When Lu5Ge3C in P63/mcm, hexagonal is calculated with r2SCAN meta-GGA, the ⟨V_Bader⟩(Lu) is 15.3 Å3, the ⟨V_Bader⟩(Ge) is 30.5 Å3 and the ⟨V_Bader⟩(C) is 16.4 Å3.